DFT results

O1-NiO2, +1.6% uniaxial strain along [1-100], other dimensions held / MGGAC (remark: doubtful) / directional harmonic mean hole mass ⟨1/mh*⟩⁻¹ 2.028 m_e
TlKI2 (R-3m, no. 166), at 2 GPa / GLLB-SC / directional harmonic mean hole mass ⟨1/mh*⟩⁻¹ 0.898 m_e